DFT results

1. bare W(110) vs. amorphous Si3N4 (4.3 nm⁻² NH2, 4.3 nm⁻² NH), initial uptake of Mo(CO)6 after the inhibitor trichloro(propyl)silane (100 Pa; a layer with a one-molecule gap in each cell wherever it stays), precursor at 10 Pa: transition-state theory on rev-vdW-DF2//r2SCAN+rVV10 (no better than guessing on published processes) (remark: this method missed its lab check on sticking probabilities; first steps on ideal surfaces, not a film's selectivity; one patch of a glass that a learned potential made; the slab has a lower form; this approach missed its lab check on selectivity; uptake on Si3N4 may be too low; uptake on W(110) is rough) log10 of the uptake selectivity for W(110) over Si3N4 (ratio of rates) at 150 °C 24.1, log10 of the uptake selectivity for W(110) over Si3N4 (ratio of rates) at 250 °C 20.4